Formula; Space group; System; Theory; Remark; Result; measured
AuAgI2; #160; (11-20)-oriented surface, slab thickness = 9.1 Å; PBE0@PBE; doubtful: the cells may differ in a second way, such as a distortion that only some of them made, so their differences needn't come from the stated change; calculated energy band gap 3.42 eV; -
Hf4S5Se3; #8; 2D form, 2-layer; HSE06@PBE; -; calculated energy band gap 1.69 eV; -
BaSnS2; #14; (010)-oriented surface, slab thickness = 12.1 Å; r²SCAN; -; calculated minimum direct band gap 2.363 eV; bulk BaSnS2 (monoclinic, P21/c): band gap = 2.4 eV
KSbSe2; P2/c; Bi substituting for Se (site 2 of 2), 1 in 16; B3LYP; -; "calculated energy separation between the highest filled and lowest empty states 1.354 eV; net magnetic moment of the simulation cell (spin only) 1 μB; highest spin moment of any atom 0.526 μB"; -
WTiO4; #65; (010)-oriented surface, slab thickness = 13.7 Å; LDA; doubtful: it includes the strain energy of another functional's geometry; surface formation energy 1.04 J/m^2; -
GeSi3O8; #5; Sb_Si defect (site 1 of 2), 1/12 substitution; optB88-vdW; -; "net magnetic moment of the simulation cell (spin only) 1 μB; highest spin moment of any atom 0.337 μB"; -
CsCl-type ScRu; -; (110)-oriented surface, slab thickness = 6.8 Å; PBE; -; work function Φ 4.20 eV; -
Sn2S3Te; #156; P_Te defect, 1/4 substitution; r2SCAN+rVV10; -; electronic density of states near the Fermi level (within about 0.4 eV) 0.175 states/eV per atom; -
HgZnSeTe; #160; Hg_Se (q = 0) defect, 28-atom supercell, elemental reference states; LAK; doubtful: it includes the strain energy of another functional's geometry; energy of formation 3.07 eV; -
NbW3Se8; Pmm2; neutral Se vacancy (site 1 of 4), 24-atom cell, from the pure elements; rev-vdW-DF2; -; energy of formation 3.29 eV; -
InAlGa2S6; Cm; (010) surface, 5.5 Å film; PW91; -; IP 5.78 eV; -
CuAl3; P-3m1; (10-10) surface, 7.3 Å film; EAM (force field); -; surface formation energy 0.94 J/m^2; -